DFT results

We ran HISS on interstitial O in amorphous Ga-Zn oxide (Ga:Zn = 2:1) (at a site where it rests at charge 0 as a peroxide ion, with O bonded to Ga at 1.89 Å, Zn at 2.22 Å, and O bonded to Ga at 1.86 Å, Zn at 2.05 Å) (remark: a learned potential made the glass; not checked against measurements, and a related check on crystals missed; one site in one model) and found that its charge-state transition level (0/2-) under the CBM is 2.01 eV and its charge-state transition level (0/2-) referenced to the VBM is 2.26 eV. We ran HSE on Hf on Zr's site in free-standing monolayer 1T-ZrS2 (remark: such sites, shapes and spins missed their lab check) and found that its net spin polarization N_↑ − N_↓ in the +2 charge state is 0.0 μB, its Hf–S bond length to the nearest neighbor (q = +2) is 2.46 Å, its Bader net charge on hafnium in charge state +2 is 2.24 e, its net spin polarization N_↑ − N_↓ in the 0 charge state is 0.0 μB, its Hf–S bond length to the nearest neighbor (q = 0) is 2.55 Å and its Bader net charge on hafnium in charge state 0 is 2.29 e. We ran PBEsol on r²SCAN+rVV10 geometries on a slab model of the tetragonal HfO2 (101) surface (P42/nmc, free-standing, 5 cation layers) (Miller indices referred to a 3.6 × 3.6 × 5.2 Å cell, 2 H2O adsorbed per 45 Å² surface cell on each side) (remark: not checked against measurements; it may have no barrier to the lower form; sensitive to the arrangement of H; only metastable) and found that its size of the vacuum-level shift from one face to the other is 0.01 eV. We ran LAK on r²SCAN geometries on an O atom (bonded to 4 In at 2.16 to 2.39 Å) in amorphous InGaZnO_x (In/Ga/Zn molar ratio 4/2/3) (defect-free quenched configuration #6) (remark: such values missed their lab check; a learned potential made the glass) and found that its electric quadrupole coupling constant C_Q of the O-17 nucleus is 2.04 MHz. When SiI(CH3)2 adsorbed on Mo(110) is calculated with optB88-vdW//rev-vdW-DF2 (remark: the same calculation in rev-vdW-DF2 missed its lab check; some starts fell apart, so it may be short-lived), the formation energy referenced to gas-phase CH4, SiH4, HI and H2 is -0.48 eV. When the gas-phase dissociative electron attachment e⁻ + Hf(NMe2)(OH)2 → Hf(OH)2 + NMe2⁻ is calculated with CCSD(T)//ωB97X-D3(BJ) (remark: not checked against measurements), the thermochemical onset at 0 K is 3.19 eV. When a substrate-free ZrO2 film with a thickness of 6 cation layers, cut parallel to the (111) plane of the polar Pca21 crystal (uncapped clean surfaces, c-axis polar) is calculated with r²SCAN+rVV10 (remark: not checked against measurements), the polar displacement at the film center normalized to the bulk value (along the bulk polar direction) is 75 %, the magnitude of the in-plane cation–anion polar displacement at the film center is 0.220 Å and the surface-normal component of the polar displacement at mid-thickness (cations vs. anions, toward the positive face) is 0.066 Å. We ran optB88-vdW//rev-vdW-DF2 on the reaction of adsorbed hfac with adsorbed CH3OH to give adsorbed Hhfac and adsorbed CH3O on Ru(0001) (Hhfac: hexafluoroacetylacetone (enol), hfac: hexafluoroacetylacetonate) (remark: the same calculation in rev-vdW-DF2 missed its lab check; a lower minimum lies just before the saddle) and found that its reaction barrier referenced to the separately adsorbed reactants is 0.03 eV.